Calculated properties

Compound  Space group  System  Functional  Remark  Result
P4 V1  #15  -1.6% equibiaxial strain in (100)  LDA  -  density of states within about 0.2 eV of the Fermi level 0.456 states/eV per atom; energy relative to the unstrained cell 6.238 meV/atom; mean in-plane stress, positive in tension -4.290 GPa
Ag3 Pd1  #221  -  rev-vdW-DF2  doubtful  density of states within about 0.2 eV of the Fermi level 0.268 states/eV per atom; mean Fermi velocity 9.051 10⁵ m/s
Ag1 Pt3  #47  -  LDA  -  density of states within about 0.2 eV of the Fermi level 1.319 states/eV per atom; mean Fermi velocity 3.019 10⁵ m/s
In2 Pd1  #140  -1.6% equibiaxial strain in (100)  r²SCAN+rVV10+SOC  -  density of states within about 0.2 eV of the Fermi level 0.365 states/eV per atom
In1 Rh3  #194  -  PBEsol  -  density of states within about 0.2 eV of the Fermi level 0.795 states/eV per atom
C1 Mn2 Sb1  #194  same cell size and shape as Nb2CSb  PBEsol  -  density of states within about 0.2 eV of the Fermi level 0.459 states/eV per atom; spin polarisation near the Fermi level -12.81 %; largest spin moment on one atom 2.420 μB
B1 In1 Ir1 Ni2  #123  -  r2SCAN  -  density of states within about 0.2 eV of the Fermi level 0.496 states/eV per atom
LaAgSi  I41md  +2.4% biaxial strain in the (001) plane  PBEsol  -  density of states within about 0.2 eV of the Fermi level 0.817 states/eV per atom; energy relative to the unstrained cell 9.011 meV/atom; mean in-plane stress, positive in tension 2.549 GPa